Computed values

Crystal; Space group; Theory; Energy above hull [meV/atom]; Density [g/cm³]; Formation energy with spin-orbit coupling [eV/atom]
Fr2HCl; R-3m, rhombohedral; r²SCAN+rVV10; 30; 5.21; -1.219